With r2SCAN-D4/SMD//B3LYP-D4, we obtain for the aqueous cleavage of the Si-O bond of Si(OH)2F-OH by HF (3 further explicit waters, etchant at 1 mol/L, associative path) (remark: this method missed its lab check) a maximum Gibbs energy rise from the reactants or any minimum to a later transition state at 25 °C of 32.2 kJ mol⁻¹ and a per-bond log10 TST rate (rate in s⁻¹) for 1 M etchant at T = 25 °C of 7.2. With transition-state theory on optB88-vdW//r2SCAN+rVV10 (no better than guessing on published processes), we obtain for the initial uptake of bis(ethylcyclopentadienyl)ruthenium after the inhibitor bis(dimethylamino)dimethylsilane (100 Pa; a layer with a one-molecule gap in each cell wherever it stays, which leaves SiOCH with none) on amorphous WO3 with 4.1 OH per nm² (a model of tungsten's native oxide) versus methylated amorphous SiO2 (a model of SiOCH), with 2.8 Si-CH3 and 1.4 OH per nm² (precursor at 10 Pa) (remark: r2SCAN+rVV10 missed its lab check on sticking probabilities; first steps on ideal surfaces, not a film's selectivity; one patch of a glass that a learned potential made; the limits are for a further step that takes 1 s or no time; the slab may have a lower form; this approach missed its lab check on selectivity; uptake on SiOCH may be too high; uptake on oxidised W is rough) a lower limit of log10 of the uptake rate on oxidised W over that on SiOCH at 150 °C of 2.3 and an upper limit of log10 of the uptake rate on oxidized W over that on SiOCH at 150 °C of 18.1. With harmonic transition-state theory on rev-vdW-DF2, we obtain for the surface reaction SiH2SiH2(ad) → 2 SiH2(ad) on the Si-terminated (011) face of IrSi (lattice constants b < a < c) (remark: this method missed its lab check on barriers) a 300 °C reverse rate constant per site at unit coverages, log10(k/s⁻¹) of 0.8. With PBE0-D3(BJ), we obtain for the gas-phase reaction In(CF3)3 → In(CF3)2 + CF3 (remark: not checked against measurements) a bond dissociation enthalpy (BDE) at 298 K of 221.6 kJ mol⁻¹ and a reaction entropy at a temperature of 298 K and a pressure of 1 bar of 168 J/(mol K). Calculations on an isolated system of one neutral potassium atom and one neutral antimony atom (lowest electronic state found, spin-unrestricted) with scalar-relativistic r2SCAN yield a 2M_S at R = 0.3 Å of 0.00, a 2M_S at R = 0.35 Å of 2, a 2M_S at R = 0.4 Å of 2, a 2M_S at R = 0.45 Å of 2, a 2M_S at R = 0.5 Å of 2 and a 2M_S at R = 0.6 Å of 4. Calculations on a free-standing (101) film of 5 cation layers cut from tetragonal (P42/nmc) HfO2 (indexed on a 3.6 × 3.6 × 5.2 Å cell, with 2 H2O taken up on each face per 45 Å² cell) with PBEsol on r2SCAN+rVV10 geometries (remark: the same calculation in r2SCAN+rVV10 missed its lab check; it may have no barrier to the lower form; only metastable) yield a surface formation energy (mean of both faces, relative to the crystal and free H2O at 0 K) of 0.19 J/m^2 and an E_ads per H2O on the clean slab (negative if exothermic) of -1.470 eV. Calculations on tellurium-doped silicon (Fd-3m) with a substitutional dopant concentration of 9.2×10²⁰ cm⁻³ (1.85 at.%) (periodic array of neutral dopants, at the undoped r2SCAN lattice, no spin-orbit coupling) with r²SCAN (remark: the same calculation in HSE06 missed its lab check) yield an optical effective mass of the undoped host in the rigid-band approximation at the same electron concentration of 0.370 m_e and a rigid-band unscreened plasma energy of the pristine host at equal electron density of 2.62 eV. Calculations on (1-ethyl-1,4-cyclohexadiene)(ethylbenzene)ruthenium adsorbed on TiN(100) (clean surface) (1.16 nm² cell, gas at 10 Pa) with transition-state theory on optB88-vdW//r2SCAN+rVV10 (remark: not checked against measurements; a lower, reacted state exists; crowded by its periodic images) yield a log10(equilibrium coverage) of the molecularly adsorbed species at 250 °C, as a fraction of sites and with reactions neglected of -2.1. With r2SCAN with spin–orbit coupling, we obtain for orthorhombic Ni3Sb (with the a axis shorter than b) (remark: not checked against measurements) an electron-phonon coupling parameter of 0.228, an a-axis transport EPC constant of 0.266, an electron–phonon transport coupling parameter λtr for current along b of 0.245, a transport electron-phonon coupling constant λtr along c of 0.259 and a logarithmic mean phonon energy, ω_log of 16.3 meV. Calculations on the gas-phase ion-pair formation e⁻ + Al(NEt2)2 → Al(NEt2)⁺ + NEt2⁻ + e⁻ with PBE0-D3(BJ)//ωB97X-D3(BJ) (remark: not checked against measurements) yield a 0 K thermochemical threshold energy of 8.82 eV. Calculations on the (40-43)[1-210] symmetric tilt grain boundary in hcp Ru with r²SCAN (remark: this method missed its lab check) yield a GBE of 1.778 J/m^2 and an excess volume divided by interface area, δV of 0.19 angstrom. Calculations on cleavage along a (111) plane decorated with Cu interstitials in silicon (space group Fd-3m, cubic) (1.95 Cu per nm² or 1 per 4 primitive cells of the plane, neutral cell, cut between atomic planes 2.36 Å apart) with r²SCAN (remark: on a k-mesh that may miss the band edges) yield a calculated band gap at a rigid opening of 2.2 Å of 0.00 eV. Calculations on the gas-phase ion-pair formation e⁻ + AlMe2Cl → AlMe2⁺ + Cl⁻ + e⁻ with r2SCAN-D4//ωB97X-D3(BJ) (remark: not checked against measurements) yield a 0 K thermochemical threshold energy of 7.89 eV. Calculations on TaCl5 adsorbate on a clean TiO2(101) substrate (anatase phase) (coverage 0.86 per nm², intact) with r2SCAN+rVV10 yield a deformation energy of the surface of 1.27 eV, an adsorbate deformation energy of 1.39 eV, an interaction energy (E_int) of the distorted fragments, adsorbate and surface of -4.79 eV, an adsorption energy contribution from nonlocal vdW correlation of -0.61 eV, a zero-point energy change upon adsorption (ΔZPE) of 0.02 eV and a maximum harmonic frequency of the adsorbate of 382 cm⁻¹. With PBEsol, we obtain for nickel (space group Fm-3m, cubic) (in tension along [110], other stresses relaxed) a frequency of the softest non-translational phonon mode in a small supercell under 7.5% tensile strain (negative values denote imaginary modes) of 2.06 THz. Calculations on a-In-Ga-Zn-O (In:Ga:Zn = 3:2:1) containing an O_i defect (at a site where it rests at charge 0 as a peroxide ion, with O bonded to Ga at 1.97 Å, Ga at 2.02 Å, Zn at 2.15 Å, and O bonded to In at 2.18 Å, Zn at 2.24 Å, Fermi level at the conduction band minimum, against ½O2) with HISS (remark: a learned potential made the glass; not checked against measurements, and a related check on crystals missed; one site in one model) yield an E_f (q = 0) of 0.85 eV and an E_f (q = -2) of -1.65 eV. With RPBE, we obtain for Ag(2 ML)/Mo(110) (pseudomorphic) (remark: the added element's arrangement is assumed) a work function of 4.27 eV. Calculations on gaseous InCl3(NH3) (name: amminetrichloroindium) with ωB97M-V//ωB97X-D3(BJ) (remark: not checked against measurements) yield an ionisation energy (vertical) of 11.16 eV, an adiabatic ionization energy of 10.16 eV, an E(neutral) − E(anion) with both at the neutral equilibrium geometry of 0.24 eV, an adiabatic electron affinity EA_ad of 1.49 eV and a vertical electron detachment energy of the anion of 2.75 eV. Calculations on Si(nPr)(OMe)3 adsorbed on β-Si3N4(0001) with 6.0 F and 6.0 NH per nm² (coverage 0.67 per nm², intact) with r2SCAN+rVV10 yield a shortest hydrogen bond donated by surface N-H groups, H···O distance of 2.02 angstrom, a maximum adsorption-induced Si–O bond length change of 0.013 angstrom and a maximum adsorption-induced C–O bond length change of 0.012 angstrom. Calculations on the reaction Al* + 3 F* + SiI4(g) → Al vacancy + AlF2I(g) + SiFI3(g) at a top Al atom (originally bonded to 5 F) on fivefold-coordinated site on the α-AlF3 (01-12) surface (1.92 nm² cell) with RPBE//r2SCAN+rVV10 (remark: r2SCAN+rVV10 missed its lab check on which materials etch) yield a net reaction energy per atom removed of 3.03 eV. Calculations on a missing oxygen atom in β-gallium(III) oxide (on the O site with 3 Ga neighbours at a mean 1.87 Å, net spin 1 μB at charge +1 and 0 μB at charge 0, in a metastable form at charge +1) with HSE06 (remark: one charge is never the lowest (negative U)) yield a configuration-coordinate difference ΔQ between the q = +1 and q = 0 equilibrium geometries of 3.46 amu^½ Å and a maximum displacement of any atom between the q = +1 and q = 0 geometries of 0.26 angstrom. With r2SCAN with spin–orbit coupling + Boltzmann transport with a constant mean free path, we obtain for Pd3B (space group Pnma) (r2SCAN structure, axes c < a < b) (remark: the same calculation in r2SCAN missed its lab check) an apparent carrier density 1/(e·abs(⟨RH⟩)) at 295 K of 4.79 ×10²² cm⁻³ and a Hall mobility at 295 K divided by the mean free path in nm of 0.966 cm²/(V s). Calculations on an O atom (bonded to 1 In and 3 Zn; 2.70 Å from the defect) at an O vacancy (charge 0; the missing O was bonded to 1 Ga and 3 Zn; nearest metals Zn at 1.4 Å, Ga at 1.6 Å, Zn at 2.0 Å, Zn at 2.0 Å and Ga at 3.1 Å) in amorphous In-Ga-Zn oxide (In:Ga:Zn = 1:3:2) with HSE06 on r2SCAN geometries (remark: such values missed their lab check; a learned potential made the glass; the sign means little, as η is near 1) yield a C_Q(¹⁷O) of -2.46 MHz. With r²SCAN, we obtain for 4H-SiC (P63mc) doped with 7.6×10²⁰ cm⁻³ Te (1.56% of the Si sublattice) (periodic array of neutral dopants, site beside 4 C (hexagonal), at the undoped r2SCAN lattice, site symmetry 3m, no spin-orbit coupling) (remark: not checked against measurements; another form is close in energy, and other methods may prefer it) a VBM energy of the doped crystal relative to the pristine VBM, after alignment at the host cores of -0.029 eV, a valence-band-edge spectral weight after doping of 99 %, a Te contribution to the valence band maximum of 0.5 %, a ΔE_CBM (doped minus undoped, host cores aligned) of -0.020 eV, a spectral weight retained by the conduction band edge of 84 % and a Te character of the CBM of 3.6 %.